Computed values

formula  symmetry  method  result
ScHfZn2  P4/mmm  r²SCAN  average net Bader charge per Sc atom 1.42 e; average net Bader charge per Hf atom 1.07 e; average net Bader charge per Zn atom -1.25 e
Ba₂Al₇Ge  P4̄m2  r²SCAN  average net Bader charge per Ba atom 1.18 e; average net Bader charge per Al atom -0.14 e; average net Bader charge per Ge atom -1.40 e
Ba3Th2PuN6  C2/m  r²SCAN  average net Bader charge per Ba atom 1.32 e; average net Bader charge per Th atom 2.35 e; average net Bader charge per Pu atom 2.03 e; average net Bader charge per N atom -1.78 e
Ag₄SiS₄  C2  r²SCAN  average net Bader charge per Ag atom 0.43 e; average net Bader charge per Si atom 2.65 e; average net Bader charge per S atom -1.09 e
Ni₂MnV₃(PO₄)₆  P1  r²SCAN+U  average net Bader charge per Ni atom 1.46 e; average net Bader charge per Mn atom 1.99 e; average net Bader charge per V atom 2.24 e; average net Bader charge per P atom 3.90 e; average net Bader charge per O atom -1.46 e
Sc₅Hf₃  Pmm2  r²SCAN  average net Bader charge per Sc atom 0.61 e; average net Bader charge per Hf atom -0.84 e
BaAu₂SiTe₄  I222  r²SCAN+rVV10  average net Bader charge per Ba atom 1.46 e; average net Bader charge per Au atom -0.25 e; average net Bader charge per Si atom 0.85 e; average net Bader charge per Te atom -0.45 e
Sr₃Ca₅  P4mm  r²SCAN  average net Bader charge per Sr atom 0.70 e; average net Bader charge per Ca atom -0.42 e
Sr₈AsP₃I₄  R3̄m  r²SCAN+rVV10  average net Bader charge per Sr atom 1.45 e; average net Bader charge per As atom -2.02 e; average net Bader charge per P atom -2.05 e; average net Bader charge per I atom -0.85 e
C₁₀H₂₂N₂O₄Zn  C2/c  r²SCAN+rVV10  average net Bader charge per N atom -1.11 e; average net Bader charge per H atom 0.04 e; average net Bader charge per Zn atom 1.29 e; average net Bader charge per C atom 0.51 e; average net Bader charge per O atom -1.27 e
Ca₂InGaO₅  Cmc2₁  r²SCAN  average net Bader charge per Ca atom 1.58 e; average net Bader charge per In atom 1.90 e; average net Bader charge per Ga atom 1.89 e; average net Bader charge per O atom -1.39 e
ScRuIn₃  Pm3̄m  r²SCAN  average net Bader charge per Sc atom 1.44 e; average net Bader charge per Ru atom -1.05 e; average net Bader charge per In atom -0.13 e
Tl(H2)(SH)  Pmc21  r²SCAN+rVV10  average net Bader charge per Tl atom 0.59 e; average net Bader charge per H atom -0.03 e; average net Bader charge per S atom -0.51 e
BaIrGe₂  Cmcm  r²SCAN  average net Bader charge per Ba atom 1.26 e; average net Bader charge per Ir atom -1.07 e; average net Bader charge per Ge atom -0.10 e
GaCrTiO₆  P4₂nm  r²SCAN+U  average net Bader charge per Ga atom 2.05 e; average net Bader charge per Cr atom 2.24 e; average net Bader charge per Ti atom 2.41 e; average net Bader charge per O atom -1.12 e
YAgSnCl₆  P3̄1c  r²SCAN+rVV10  average net Bader charge per Ag atom 0.63 e; average net Bader charge per Y atom 2.19 e; average net Bader charge per Sn atom 1.40 e; average net Bader charge per Cl atom -0.70 e